{"formula": "pristine Rh(111)", "case": "surface Rh atom (bonded to H and 9 Rh, and to C of the adsorbate; 0.1 Å above the adsorbate-free surface's top heavy atom) beside reacted ZnEt2 (split into C2H5Zn (on Rh) and C2H5 (on Rh)), adsorption density 1.01 nm⁻²", "xc": "r²SCAN ΔSCF on r²SCAN+rVV10 geometries", "remark": "its lab check passed, but had no case like this; other products may be lower", "Rh 3d5/2 BE (vs. E_F, one-point calibration to experiment) [eV]": 307.01, "Rh 3d5/2 core-level shift with respect to the substrate line [eV]": -0.21, "initial-state component of the Rh 3d5/2 binding energy shift with respect to the substrate line [eV]": -0.30, "final-state contribution to the Rh 3d5/2 core-level shift relative to the substrate peak [eV]": 0.09}